Mn3AuN in Pm-3m | DFT (r2SCAN) (remark: not the ground state) | density of states within about 0.4 eV of the Fermi level 0.257 states/eV per atom | spin polarisation near the Fermi level -19.46 % | largest spin moment on one atom 3.467 μB
Sr3Fe2GaO9 in P-3m1, substitutional vanadium impurity at the Fe site, substituted fraction x = 1/6 | hybrid DFT (HSE06) | density of states within about 0.4 eV of the Fermi level 0.073 states/eV per atom | spin polarisation near the Fermi level 90.76 % | net spin moment of the cell 18 μB | largest spin moment on one atom 3.569 μB